Calculated properties

At the scalar-relativistic Hartree-Fock level, an isolated pair of neutral Fe and Hg atoms (lowest electronic state found, head-on collision, by centre-of-mass energy) (remark: not checked against measurements) shows an internuclear separation at closest approach for E = 1 eV of 2.519 Å, an internuclear separation at closest approach for E = 3 eV of 2.137 Å, an internuclear separation at closest approach for E = 10 eV of 1.761 Å, an internuclear separation at closest approach for E = 30 eV of 1.457 Å, an internuclear separation at closest approach for E = 100 eV of 1.142 Å and an internuclear separation at closest approach for E = 300 eV of 0.884 Å. According to r²SCAN-D4//ωB97X-D3(BJ), the unimolecular decomposition of CF3OCHF2(g) to CHF2OCF2(g) and F(g) (parent molecule: difluoromethyl trifluoromethyl ether) (remark: not checked against measurements) has a dissociation energy at 0 K of 5.29 eV. At the transition-state theory on ωB97M-V//r²SCAN+rVV10 level, the reaction benzotriazole → C6H4N3* + H* (by N-H scission, opening one of the surface's Si-N bonds) on non-crystalline Si3N4 with 4.3 surface NH2 and 4.3 surface NH per square nanometer (1.16 nm² periodic slab, gas held at 10 Pa) (remark: r2SCAN+rVV10 missed its lab check on sticking probabilities; its edge-sharing tetrahedra may be unusually reactive; one patch of a glass that a learned potential made; the product can fall back, so it assumes a further step that takes 1 s; the slab has a lower form; with estimated vibrations) shows a common logarithm of the net per-site reaction rate in s⁻¹ at 150 °C, competition from other reactions ignored of -4.6, a common logarithm of the net per-site reaction rate in s⁻¹ at 250 °C, competition from other reactions ignored of -6.2, a common logarithm of the net per-site reaction rate in s⁻¹ at 350 °C, competition from other reactions ignored of -7.3 and a common logarithm of the net per-site reaction rate in s⁻¹ at 450 °C, competition from other reactions ignored of -8.1. At the HSE06 hybrid DFT level, a C vacancy near the interface of SiO2 on 4H-SiC(11-20) (0.8 Å into the 4H-SiC from interface 2, at a site bonded to 1 O + 3 Si) (remark: one site in one model; a metastable level; the defect moves or rebonds away from this site; includes a wider rearrangement of the stack; this method missed its lab check) shows a defect level (+1/0) above E_V of 4H-SiC of 2.01 eV, a thermodynamic charge-transition level ε(+1/0) below the conduction-band minimum of 4H-SiC of 1.12 eV, a (+1/0) charge transition level above the VBM of amorphous SiO2 of 4.12 eV and an E_c − E(+1/0), amorphous SiO2 of 3.35 eV. At the ωB97X-D3(BJ) level, the gas-phase reaction C6H5NH2 + cyclo[OSiH2OSiH2OSiH2OSiH2] → C6H5NHSiH2OSiH2OSiH2OSiH2OH (second reactant: a molecular model of a siloxane ring of four Si; surface modeled: silica) shows a distance in the product between the formerly bonded H and N atoms of 3.91 Å, a Mayer bond order between the formerly bonded H and N atoms in the product of 0.00, a r(H–O) for the bond formed in the product of 0.97 Å, a MBO(H–O) for the new bond in the product of 0.91, a r(Si–N) for the bond formed in the product of 1.73 Å and a MBO(Si–N) for the new bond in the product of 1.09. According to r²SCAN-D4//ωB97X-D3(BJ), the gas-phase dissociative ionization e⁻ + CuCl(py) → Cu(py)⁺ + Cl + 2 e⁻ (py: pyridine) (remark: not checked against measurements) has a thermochemical threshold E_th(0 K) of 10.80 eV. According to scalar-relativistic r²SCAN, an isolated pair of neutral N and Cd atoms (lowest electronic state found, spin-unrestricted) has an expectation value of the S² operator with the atoms 1.6 Å apart of 0.79, an expectation value of the S² operator with the atoms 1.8 Å apart of 3.77, an expectation value of the S² operator with the atoms 2 Å apart of 3.77 and an expectation value of the S² operator with the atoms 2.2 Å apart of 3.78. At the ωB97M-V//r²SCAN+rVV10 level, the reaction Hf* + F* + SiI4(g) → HfI* + SiFI3(g) at a top Hf atom (originally bonded to 6 F) on a-HfF4 (1.39 nm^2 surface supercell) (remark: not checked against measurements; one site of one small amorphous model) shows a reaction energy of the ligand's uptake of -0.27 eV. According to r²SCAN+rVV10//rev-vdW-DF2, C adatom layer on CoSi(100) terminated by both Co and Si atoms (cell cross-section 1.17 nm^2) (remark: not checked against measurements; the surface itself rearranges; the slab's lower magnetic state isn't used) has a mean energy of formation per adsorbate from CH4(g) and H2(g) at 0.9 per nm² of 2.78 eV, a mean energy of formation per adsorbate from CH4(g) and H2(g) at 3.4 per nm² of 2.78 eV, a mean energy of formation per adsorbate from CH4(g) and H2(g) at 5.1 per nm² of 2.77 eV, a mean energy of formation per adsorbate from CH4(g) and H2(g) at 6.8 per nm² of 2.75 eV and a mean energy of formation per adsorbate from CH4(g) and H2(g) at 8.5 per nm² of 2.81 eV. At the harmonic transition-state theory on optB88-vdW//rev-vdW-DF2 level, the reaction Ni(tmeda)(CH3)Cl* + H* → Ni(tmeda)Cl* + CH4* on Al/Ni-terminated NiAl(110) (tmeda: tetramethylethylenediamine) (remark: the same calculation in rev-vdW-DF2 missed its lab check on barriers; a bond is so stretched that an adsorbate may be little more than its pieces; a lower minimum lies just before the saddle) shows a log10 of the forward reaction rate per site in s⁻¹ at unit coverages and 200 °C of 13.0, a log10 of the forward reaction rate per site in s⁻¹ at unit coverages and 300 °C of 13.1 and a log10 of the forward reaction rate per site in s⁻¹ at unit coverages and 400 °C of 13.1. At the HISS level, an H interstitial near the interface of fully strained Al0.5Ga0.5N on GaN(0001) (5.3 Å from interface 1 on the GaN side, Ga-polar GaN(0001)/Al0.5Ga0.5N, bound to 1 N in the +1 charge state and 3 Ga in the -1 state) (remark: one site in one model; the same calculation in HSE06 missed its lab check) shows an ε(+1/-1) − E_VBM, GaN of 3.39 eV. According to HSE06 hybrid DFT, the point defect Sn_Zr in baddeleyite (ZrO2) (charge state q = 0) has a Sn self-force constant along the softest principal axis of 19.2 eV/Å², a Sn self-force constant in the principal direction of intermediate stiffness of 24.2 eV/Å² and an on-site IFC of Sn (stiffest axis) of 25.0 eV/Å². According to ωB97M-V//ωB97X-D3(BJ), removal of one neutral chlorine atom from gaseous SbHCl⁻ to leave SbH⁻ (remark: not checked against measurements) has an energy change on dissociation at 0 K of 3.54 eV. According to DFT (PBEsol), a single gold atom on the (111) face of aluminum (remark: the same calculation in r2SCAN+rVV10 missed its lab check on barriers) has an adatom migration barrier for hopping in the most favorable direction of 0.101 eV and an exchange-mechanism migration barrier of the adatom at the surface of 0.549 eV. According to transition-state theory on HSE06-D3(BJ)//r²SCAN+rVV10, the reaction O-H* + Hf(OtBu)4 → O-Hf(OtBu)3* + tBuOH (Hf(OtBu)4 = tetrakis(tert-butoxo)hafnium) at a full inhibitor layer of butanethiol (bound by BuSH + OH* → C4H9S* + H2O; 3.3 per nm²) on amorphous HfO2 with 6.7 OH per 100 Å² of surface (1.19 nm² periodic slab, gas held at 10 Pa) (remark: not checked against measurements; a surface atom is drawn up, over an unknown barrier; an unconfirmed saddle; crowded by its periodic images; one patch of a glass that a learned potential made; with estimated vibrations) has an activation energy for reaction out of the adsorbed state from the Arrhenius equation at 250 °C of 1.55 eV and a lg(k/s⁻¹) for the reaction starting from the adsorbed state, 250 °C of -5.3. According to optB88-vdW//ωB97M-V, the gas-phase reaction CH3F → CHF + H2 (remark: the same calculation in ωB97M-V missed its lab check on main-group barriers) has an enthalpy of activation at 298 K for a single step of 378.2 kJ/mol.